crystal & space group & case & method & result \\
\hline
Al₃La₂LuO₉ & #65 & - & r²SCAN & longest Al–X distance (X = first-shell neighbor) 1.894 Å \\
Fe2AlB2 & Cmmm & - & GGA-PBE & longest Al–X distance (X = first-shell neighbor) 2.274 Å \\
AlO₇ScSi₂ & #5 & -1.5% biaxial strain in the (100) plane & GGA-PBE & longest Al–X distance (X = first-shell neighbor) 1.982 Å; strain perpendicular to the (100) plane 1.272 % \\
AlGaO₃ & #31 & +0.5% biaxial strain in the (001) plane & GGA-PBEsol & longest Al–X distance (X = first-shell neighbor) 1.808 Å; strain perpendicular to the (001) plane 0.034 % \\
AlGa₃In₂P₆ & #8 & at 6 GPa & r²SCAN & longest Al–X distance (X = first-shell neighbor) 2.580 Å; volume change -7.178 % \\
AlGaLa₂O₆ & #12 & +1% biaxial strain in the (001) plane & DFT-LDA & longest Al–X distance (X = first-shell neighbor) 1.896 Å; strain perpendicular to the (001) plane -0.621 % \\
Al₃Cu₂Pt & #42 & at 1.5 GPa & r²SCAN & longest Al–X distance (X = first-shell neighbor) 3.260 Å; volume change -1.060 % \\
La4CuAlO8 & C2/m & -2.4% biaxial strain in the (010) plane & GGA-PBEsol & longest Al–X distance (X = first-shell neighbor) 1.826 Å; strain perpendicular to the (010) plane 2.304 % \\
AlGaIn₂N₄ & #8 & +1.5% uniaxial strain along [100] & GGA-PBEsol & longest Al–X distance (X = first-shell neighbor) 1.978 Å; average transverse strain -0.371 % \\
CuIn2Al3O8 & Cm & +1.6% biaxial strain in the (001) plane & GGA-PBE & longest Al–X distance (X = first-shell neighbor) 2.016 Å; strain perpendicular to the (001) plane -1.664 % \\
AlAsBiGa & #24 & +1% biaxial strain in the (001) plane & r²SCAN & longest Al–X distance (X = first-shell neighbor) 2.737 Å; strain perpendicular to the (001) plane -0.951 % \\
InAl3As4 & Amm2 & - & GGA-PBEsol & longest Al–X distance (X = first-shell neighbor) 2.501 Å \\